Simulation summary

crystal & method & valence offset (film less substrate) [eV] & conduction offset (film less substrate) [eV] \\
\hline
BaSiO$_{3}$(001) [P2$_{1}$2$_{1}$2$_{1}$]/TeO$_{2}$(100) [P4$_{1}$2$_{1}$2] & r²SCAN+rVV10 with HSE06 band edges & -0.478 & 1.86 \\
GaP(110) [F$\bar{4}$3m]/SrN$_{6}$(001) [Fddd] & r²SCAN+rVV10 with HSE06 band edges & 2.41 & -0.294 \\
CeO$_{2}$(111) [Fm$\bar{3}$m]/CaI$_{2}$(0001) [P$\bar{3}$m1] & r²SCAN+rVV10 with HSE06 band edges & -0.192 & -0.994 \\
Cu$_{2}$GeS$_{3}$(010) [Cc]/TiNiSn(110) [F$\bar{4}$3m], fit 2 & r²SCAN+rVV10 with HSE06 band edges & -0.250 & 0.385 \\